## Hf$_3$Zr$_2$N$_5$ [R-3m]
MACE-MPA-0 (machine-learned potential) results
bulk modulus: 263 GPa

## PdNiSi$_2$ [Pmn2$_1$]
SevenNet-0 (machine-learned potential) results
remark: doubtful: it relaxed to a cell whose proportions differ from the given one's by over 8%
bulk modulus: 150 GPa

## TiGeN2O [Cc]
MACE-MPA-0+D3(BJ) (machine-learned potential) results
bulk modulus: 38 GPa

## Pb4Ga2NbVO12 [I4/mmm]
PET-OMat-S (machine-learned potential) results
bulk modulus: 152 GPa

## CrCoCu [Imm2]
MACE-MPA-0 (machine-learned potential) results
remark: doubtful: it relaxed to a cell whose proportions differ from the given one's by over 8%
bulk modulus: 152 GPa

## FePtNi2 [Pmmm]
EAM (force field) results
bulk modulus: 188 GPa

## In$_2$Ga$_3$P$_5$ [R3m]
PET-OMat-S (machine-learned potential) results
bulk modulus: 66 GPa

## Ca$_6$AsNSb$_2$ [Fm-3m]
WC results
bulk modulus: 49 GPa

## Si
optB88-vdW results
bulk modulus: 89 GPa
expt.: bulk modulus = 98 GPa (isothermal)

## MnFe$_3$ [R-3m]
MEAM (force field) results
bulk modulus: 163 GPa

## LaGe$_2$NbO$_8$ [I-4m2]
MACE-MPA-0 (machine-learned potential) results
bulk modulus: 156 GPa

## Cd$_2$SSe [Pmn2$_1$]
Stillinger-Weber (force field) results
bulk modulus: 57 GPa

## Li$_4$NI [R-3m]
PET-OMat-S (machine-learned potential) results
bulk modulus: 35 GPa

## Hf$_7$TaC$_5$ [Cm]
MACE-MPA-0 (machine-learned potential) results
bulk modulus: 191 GPa

## TaNb$_2$CN$_2$ [Pm]
PET-OMAD-S (machine-learned potential) results
bulk modulus: 278 GPa

## SnSiO$_4$ [Cmmm]
GGA-PBEsol results
bulk modulus: 241 GPa